Computed values

* cluster of 4 Sn atoms on a WS2 monolayer, unreacted with the surface: r2SCAN+rVV10 (remark: this method missed its lab check; the flat form isn't level) energy of the heaped or upright form relative to the flat-lying form 0.40 eV
* gas-phase ligand exchange Rh(Me-amd)(CO)2 + SiH3N(CH3)2 → Rh(N(CH3)2)(CO)2 + SiH3N(C(CH3)(NCH3))(CH3), Me-amd: N,N'-dimethylacetamidinate: ωB97M-V//ωB97X-D3(BJ) (remark: not checked against measurements) enthalpy change at 298 K from the separated reactants to the singlet activated complex of step 1 of 2 12.0 kJ/mol
* hydroxylated α-cristobalite SiO2(101) (single silanols, 4.9 OH/nm²), band of the C-C stretch of CH3 bonded to C (the 3rd highest in wavenumber of 3 such; 2 modes per cell) at the reacting site after the step O-H* + Mo(NtBu)2(NMe2)2 → O-Mo(NtBu)2(NMe2)* + HNMe2, 1.6 nm² cell: r2SCAN+rVV10 (remark: not checked against measurements; the product may have lower forms) integrated IR absorption intensity per cell, polarised along the surface normal 0.4 km/mol
* the aqueous cleavage of the Zr-O bond of Zr(OH)3-OZr(OH)3 (a cluster model of ZrO2) by HF2⁻, 1 further explicit water, etchant at 1 mol/L, a path on which the metal first binds the new group: r2SCAN-D4/SMD//B3LYP-D4 (remark: this method missed its lab check; the change with temperature is unreliable; the metal has fewer neighbors than in many solids, so may react far more easily than its film; the metal may hold too few waters; with so few waters the barrier may be far off; ωB97M-V's barriers on metals are below measured ones; forms with a further bridge, which can be much lower, were left out) log₁₀(k_TST/s⁻¹) per bond (80 °C, [etchant] = 1 M) 5.0
* clean Co(0001), F atom (bonded to W) of intact adsorbed WF6, coverage 1.19 per nm²: r2SCAN on r2SCAN+rVV10 geometries (remark: partly dissociated, with a bond stretched by over 18%) F Bader charge (ground state) -0.57 e, Bader charge of F with the core hole (hole charge included) 0.03 e, number of electrons gained by the adsorbate on core-hole formation from Bader analysis, which overestimates the charge transfer 0.91
* amorphous phase of In-Ga-Zn-O with 1:1:4 cation stoichiometry, H atom (neighbours Zn at 1.71 Å (which has 3 O), Zn at 1.75 Å (3 O), In at 2.30 Å (2 O); nearest O at 2.82 and 2.95 Å) at an O vacancy holding one H (charge 0; as H on metal; the missing O was bonded to 1 In and 2 Zn; nearest metals Zn at 1.8 Å, Zn at 1.9 Å, In at 2.5 Å, Zn at 2.8 Å and In at 3.0 Å): DFT-r2SCAN (remark: a learned potential made the glass; this form is never the stable one in HSE06) s-projected atomic spin population (PAW sphere) 0.024 electrons
* diamond cubic Si (Fd-3m, no. 227), (Au_Si + Ga_Si) complex, charge +1, spin 1/2, about Cs symmetry, nucleus: Si with 4 Si at 2.35 to 2.36 Å, 3.75 Å from the atom with the most spin, mean of 2 alike: DD-PBE0 on HSE06 geometries atomic spin population (Voronoi partitioning) 0.029 electrons
* hydrolytic cleavage of the germanium–oxygen bond of the GeO2 model compound Ge(OH)3-OGe(OH)3 by H2O in an aqueous medium, 4 further explicit waters, in pure water, associative path: ωB97M-V/SMD//B3LYP-D4 (remark: this method missed its lab check) electronic energy of the third intermediate (an adduct) with respect to the isolated reactants -46.0 kJ/mol, ΔE_elec of TS4 (Ge–O cleavage) vs. separated reactants -41.8 kJ/mol, electronic energy ΔE of the product complex referenced to the free reactants -70.0 kJ/mol
* gas-phase proton-transfer reaction Sn(CH3)4 + PH3 → Sn(CH3)3(PH2) + CH4: transition-state theory with Eckart tunneling on CCSD(T)//ωB97X-D3(BJ) (remark: the same calculation in ωB97M-V missed its lab check on rates; its basis overbinds saddles with such heavy atoms, so the barrier is probably too low) log10(k_∞/cm³ molecule⁻¹ s⁻¹) at 100 °C -45.1, log10(k_∞/cm³ molecule⁻¹ s⁻¹) at 200 °C -38.4, log10(k_∞/cm³ molecule⁻¹ s⁻¹) at 300 °C -33.9, log10(k_∞/cm³ molecule⁻¹ s⁻¹) at 400 °C -30.7
* encounter complex of the gas-phase protolysis MoOF4 + (CH3)2NNH2 → MoO(CH3N(CH3)NH)F3 + HF, singlet: ωB97M-V//ωB97X-D3(BJ) (remark: not checked against measurements) enthalpy relative to the separated reactants at 298 K -98.2 kJ/mol
* first transition state in the aqueous cleavage of the Si-C bond of Si(OSiH3)2(OH)-CH3 (a cluster model of a low-k organosilicate) by two HF, 3 further explicit waters, etchant at 1 mol/L, its parts already together, associative path; at this point: Si-F forms and H transfer: B3LYP-D4/C-PCM distance between the central Si and the leaving C 1.856 Å, imaginary frequency magnitude 139 1/cm, bond-forming Si–F distance 2.111 Å, angle between the forming bond and the leaving-group bond 83 degrees
* a-InGaZnO4 (low density, 5.24 g/cc), O atom (neighbours Ga at 1.90 Å (which has 4 O), Ga at 1.95 Å (4 O), Zn at 2.11 Å (4 O), In at 2.27 Å (6 O)), defect-free, quenched sample 6, 1 eV broadening, energy scale calibrated to ZnO's measured peak: LAK with a full core hole on r2SCAN geometries (remark: such values missed their lab check; a learned potential made the glass) O K-edge onset energy (σ = 0.25 Mb) 532.79 eV, O K-edge XAS intensity-weighted average energy (IWAE, 528–548 eV) 538.27 eV, photon energy hν of the single maximum in the O K-edge photoabsorption cross-section 536.3 eV